Calculations on Y2IrO6 (space group P2_1/c) with r²SCAN yield an unsigned on-site spin magnetic moment (Ir, w/ SOC) of 1.06 μ_B and an unsigned on-site spin magnetic moment (O, w/ SOC) of 0.16 μ_B.

With r²SCAN+rVV10, we obtain for Al(SH)S (space group Cmc2_1) an a-axis hole effective mass of 0.26 mₑ and a m_h* along c of 0.76 mₑ.

Calculations on La6SiSe2S3 (space group C2/m) with r²SCAN+rVV10 yield a single-crystal elastic constant C46 of -12.3 GPa.

Calculations on Pd2Zn2In (space group P4/mbm) with r²SCAN yield a bare intraband plasma frequency ħω_p of 6.78 eV, a minimum unscreened plasma energy over polarizations of 6.41 eV, a position of the lowest plasmon resonance of 11.78 eV, a negative of the ratio of the real to the imaginary part of the permittivity at 633 nm of 0.53, an α_s (opaque sample) of 31 % and a visible transmittance T_vis at a film thickness of 10 nm of 27 %.

Calculations on Mg5In8Sn (space group I-4) with r²SCAN yield a C_abs/V of a small sphere in water (400–700 nm) of 7.3 μm²/μm³ and a C_abs/V of a small sphere in water (700–1350 nm) of 1.9 μm²/μm³.

With r²SCAN, we obtain for Ba3Cu2Sn4 (space group C2/m) a plasma energy ħω_p of 2.64 eV, a root-mean-square Fermi velocity of 3.70 ×10⁵ m/s, a product of electrical resistivity ρ and carrier mean free path λ of 31.3 ×10⁻¹⁶ Ω m², a minimum unscreened plasma frequency of 1.38 eV, a maximum plasma energy ħω_p of 3.12 eV and a best-axis ρλ of 23.3 ×10⁻¹⁶ Ω m².

Calculations on Y2CuAl7 (space group P4mm) with r²SCAN yield a Fermi-level density of states of 0.34 per eV per atom.

Calculations on KNaPdTe2 (space group Cmc2_1) with r²SCAN+rVV10 yield an electron effective mass of 0.58 mₑ.